Compound & Symmetry & Theory & ΔEf [eV per atom] \\
\hline
PdO2F & C222_1 & DFT-PBEsol & -0.53 \\